Compound  Symmetry  System  Method  Remark  Result
Ti<sub>2</sub>AlCu  P4/mmm, No. 123  -  EAM (force field)  doubtful: it relaxed to a cell whose proportions differ from the given one's by over 8%; without LO-TO splitting  highest zone-center phonon 312 cm⁻¹
RhInBr<sub>6</sub>  C2, No. 5  -  rVV10  -  volume 29.2 Å³ per atom
Nb<sub>5</sub>Ir  Cmmm, No. 65  -  LDA  -  density of states within about 0.2 eV of the Fermi level 0.580 states/eV per atom
Sc<sub>2</sub>Ru<sub>3</sub>Ir  R-3m, No. 166  lattice parameters set to Sc<sub>2</sub>Fe<sub>3</sub>Ir values  r2SCAN  without LO-TO splitting  highest zone-center phonon 337 cm⁻¹
HfSnS<sub>3</sub>Te  P3m1, No. 156  -  r²SCAN+rVV10  -  density of states within about 0.2 eV of the Fermi level 0.217 states/eV per atom
oxygen  Cmcm, No. 63  under 1.5 GPa  DD-r²SCANH  -  calculated band gap 2.10 eV
Ta<sub>2</sub>Mo<sub>2</sub>CN<sub>3</sub>  Pmm2, No. 25  -  PBEsol  -  volume 10.3 Å³ per atom
Mg4SSe3  Pm-3m  at 6 GPa  PBEsol  -  volume 18.1 Å³ per atom
LaLuNi<sub>6</sub>Cu<sub>4</sub>  P6/mmm, No. 191  -  MACE-MPA-0 (machine-learned potential)  -  shear modulus (Hill average) 57.32 GPa; Young's modulus (Hill average) 148.2 GPa; elastic constant C11 188.4 GPa; elastic constant C12 87.71 GPa; elastic constant C13 70.68 GPa; elastic constant C33 238.8 GPa
Cu<sub>3</sub>Sn  P6<sub>3</sub>/mmc, No. 194  +1.5% biaxial strain parallel to (11-20)  LDA  -  energy relative to the unstrained cell 2.628 meV/atom; mean in-plane stress, positive in tension 2.106 GPa
CsRbAu<sub>2</sub>Br<sub>2</sub>F<sub>4</sub>  Cm, No. 8  -  PBEsol  doubtful  lattice constant a 10.10 Å
HgMg<sub>3</sub>S<sub>2</sub>Se<sub>2</sub>  Pmm2, No. 25  -  GW (G₀W₀@r²SCAN)  -  calculated smallest direct gap 2.682 eV
NbWMo<sub>2</sub>  F-43m, No. 216  -  PET-OMAD-S (machine-learned potential)  -  shear modulus (Hill average) 86.17 GPa; Young's modulus (Hill average) 231.1 GPa; elastic constant C11 390.2 GPa; elastic constant C12 167.6 GPa; elastic constant C44 72.53 GPa; Poisson's ratio (Hill average) 0.341
LuGaO<sub>3</sub>  R32, No. 155  -  r²SCAN+D3(BJ)-ATM  -  lowest optical phonon at the zone centre (negative if imaginary) 125.3 cm⁻¹; mean electronic relative permittivity 4.102; long-wavelength refractive index (mean over directions) 2.025; birefringence (extraordinary less ordinary index) -0.066
CaSnF<sub>6</sub>  P312, No. 149  -  PBEsol  -  formation energy -3.06 eV per atom
MgTaIrZn  F-43m, No. 216  -  r²SCAN-L  -  calculated band gap 0.00 eV